With PBEsol, we obtain for ordered LaP0.8As0.2 (space group #71) an E_f of -1.55 eV/atom.
With r²SCAN, we obtain for the LiBaGaP2(001) surface (space group #12) (d_slab = 8.3 Å) an ionization potential (IP) of 3.17 eV.
With r2SCAN+D3(BJ)-ATM, we obtain for Ti7CN6 (space group #12) a density of states within about 0.4 eV of the Fermi energy of 0.386 states/eV per atom.
With PBEsol, we obtain for a gallium-on-boron substitution in a sheet of boron monoselenide (BSe) (on 1 of 32 sublattice sites) an electron affinity χ of 2.93 eV.
Calculations on the Zn5S2SeTe2(010) surface (space group #8) (d_slab = 4.0 Å) with r²SCAN yield an ionization potential (IP) of 5.99 eV.
Calculations on ScAl3Ge2Se2 (space group I4/mmm) with PBEsol yield an average volume per atom of 19.4 Å³/atom.
With HSE06, we obtain for Cd substituting for V in V2SiO5 (space group I41/amd) (1 in 8) a calculated widest band gap in the vicinity of the Fermi level of 1.351 eV, a calculated energy gap between occupied and unoccupied states of 1.351 eV, a net spin magnetic moment per cell of 13 Bohr magnetons and a highest spin moment of any atom of 1.725 Bohr magnetons.
Calculations on a neutral missing titanium atom in TiV2 (space group #227) (titanium-rich, 24 atoms/cell) with OFR2 yield a defect formation enthalpy ΔHf of 3.11 eV.